First-principles data

Within HSE06+D3, rhombohedral Bi2Se3 [R-3m] (+1.5% uniaxial strain along [1-100]) is found to have a mean transverse strain ε_trans of -0.430 %.